With r2SCAN on r2SCAN+rVV10 geometries, we obtain for a Cl atom (bonded to 3 Ir of the surface; one of 2 alike) of reacted PCl3 (split into ClP (on Ir) and 2 × Cl (on Ir)) on bare Ir(111) (coverage 0.98 per nm²) (remark: other products may be lower) a net Bader charge of the chlorine atom in the ground state of -0.36 e, an atoms-in-molecules (AIM) charge on Cl with the core vacancy present and its charge counted of 0.01 e and an adsorbate Bader electron gain in the core-hole state (overstates charge transfer) of 0.67.
Calculations on a Cl atom (in Cl2Ge; bonded to Ge, and to Si of the surface; one of 2 alike) of reacted GeCl4 (split into Cl2Ge (on Si) and 2 × Cl (on Si)) on clean Si(100)-p(2×2) surface with asymmetric dimers (coverage 0.85 per nm²) with r2SCAN on r2SCAN+rVV10 geometries (remark: other products may be lower) yield a net Bader charge of the chlorine atom in the ground state of -0.65 e, an atoms-in-molecules (AIM) charge on Cl with the core vacancy present and its charge counted of -0.03 e, an adsorbate Bader electron gain in the core-hole state (overstates charge transfer) of 0.31 and a full span of initial-state Cl 2p3/2 XPS shifts within the set of like atoms (highest − lowest) of 0.12 eV.
Calculations on a Cl atom (in AlCl2; bonded to Al; accepting an H bond from O; one of 2 alike) of the adsorbed product of the step O-H* + AlCl3 → O-AlCl2* + HCl on hydroxylated α-Al2O3(0001), with 15.3 bridging OH per nm² (coverage 0.73 per nm²) with r2SCAN on r2SCAN+rVV10 geometries (remark: the product may have lower forms) yield a net Bader charge of the chlorine atom in the ground state of -0.81 e, an atoms-in-molecules (AIM) charge on Cl with the core vacancy present and its charge counted of 0.01 e, an adsorbate Bader electron gain in the core-hole state (overstates charge transfer) of 0.15 and a full span of initial-state Cl 2p3/2 XPS shifts within the set of like atoms (highest − lowest) of 0.13 eV.
With r2SCAN on r2SCAN+rVV10 geometries, we obtain for a Cl atom (bonded to Ta; Cl-Ta 2.32 Å; one of 4 alike) of intact adsorbed TaCl5 on α-cristobalite SiO2(101) with 2.4 OSiMe3 and 2.4 OH per nm² (coverage 0.61 per nm²) (remark: one of several forms of this termination) a net Bader charge of the chlorine atom in the ground state of -0.51 e, an atoms-in-molecules (AIM) charge on Cl with the core vacancy present and its charge counted of 0.09 e, an adsorbate Bader electron gain in the core-hole state (overstates charge transfer) of 0.12 and a full span of initial-state Cl 2p3/2 XPS shifts within the set of like atoms (highest − lowest) of 0.19 eV.
Calculations on a Cl atom (bonded to Si, and to Ru of the surface) of intact adsorbed SiH3Cl on Ru(0001), with a quarter layer of O in hcp hollows (2×2) (coverage 0.99 per nm²) with r2SCAN on r2SCAN+rVV10 geometries (remark: at best metastable, as a reacted form is lower) yield a net Bader charge of the chlorine atom in the ground state of -0.71 e, an atoms-in-molecules (AIM) charge on Cl with the core vacancy present and its charge counted of -0.10 e and an adsorbate Bader electron gain in the core-hole state (overstates charge transfer) of 0.39.
Calculations on a Cl atom (bonded to Hf; one of 2 alike) of intact adsorbed HfCl4 on (001) facet of monoclinic-phase HfO2, fluorinated to 7.6 bridging F per nm² (coverage 0.95 per nm²) with r2SCAN on r2SCAN+rVV10 geometries (remark: one of several forms of this termination; the surface is metastable, as it has a lower form) yield a net Bader charge of the chlorine atom in the ground state of -0.59 e, an atoms-in-molecules (AIM) charge on Cl with the core vacancy present and its charge counted of 0.12 e, an adsorbate Bader electron gain in the core-hole state (overstates charge transfer) of 0.16 and a full span of initial-state Cl 2p3/2 XPS shifts within the set of like atoms (highest − lowest) of 0.30 eV.
With r2SCAN on r2SCAN+rVV10 geometries, we obtain for a Cl atom (in Cl2Si; bonded to Si, and to Ru of the surface) of reacted SiCl4 (split into Cl2Si (on Ru) and 2 × Cl (on Al and Ru)) on bare RuAl(110) surface (coverage 1.00 per nm²) (remark: other products may be lower) a net Bader charge of the chlorine atom in the ground state of -0.70 e, an atoms-in-molecules (AIM) charge on Cl with the core vacancy present and its charge counted of -0.10 e and an adsorbate Bader electron gain in the core-hole state (overstates charge transfer) of 0.75.
Calculations on a Cl atom (bonded to Mo, and to 2 Mo of the surface; one of 2 alike) of intact adsorbed MoCl5 on Mo(110)-(2×1) with 0.5 ML of O in threefold hollow sites (coverage 0.89 per nm²) with r2SCAN on r2SCAN+rVV10 geometries (remark: partly dissociated, with a bond stretched by over 18%; at best metastable, as a reacted form is lower) yield a net Bader charge of the chlorine atom in the ground state of -0.59 e, an atoms-in-molecules (AIM) charge on Cl with the core vacancy present and its charge counted of -0.06 e, an adsorbate Bader electron gain in the core-hole state (overstates charge transfer) of 0.60 and a full span of initial-state Cl 2p3/2 XPS shifts within the set of like atoms (highest − lowest) of 0.23 eV.